We ran r2SCAN meta-GGA on In2BiS (P4/mmm) and found that its crystallographic density D_x is 7.298 g/cm³, its average nearest-neighbor distance is 2.972 angstrom, its unit-cell parameter a is 4.245 angstrom, its length of lattice vector c is 5.944 angstrom and its average distance from the S site to its 6 nearest neighbors is 2.992 angstrom.